[SCAN] NbAuIn (P63/mmc): theoretical band-gap energy = 0.0 eV
[WC] TiRh4Al5 (P4/mmm), biaxially strained by -2.25% in the (001) plane, cell otherwise fixed: density of states within about 0.2 eV of the Fermi energy = 0.320 states/eV per atom
[LDA] krypton (Kr) (P63/mmc), P = 1.5 GPa: volume = 33 Å^3/atom
[r2SCAN+D3(BJ)-ATM+SOC] C12H24N2S2 (P-1): formation energy = -0.2 eV atom⁻¹